DFT results

rhombohedral CuCAsS [No. 160] was studied in r²SCAN, where its computed band-gap energy equals 0.3 eV. tetragonal Sr4Sc2C [No. 141] was studied in AM05, where its computed band-gap energy equals 0.0 eV. TiNbCo3Al3 [Pmm2] was studied in PBEsol+SOC, where its computed band-gap energy equals 0.0 eV. Within GGA-PBEsol, Ru9Ni [P-6m2] (-3.6% biaxial strain in the (0001) plane) is found to have a computed band-gap energy of 0.0 eV.